DFT results

compound & space group & method & volume [Å³/atom] \\
\hline
Ba3Au2P4 & C2/m & HSE06 & 24.9 \\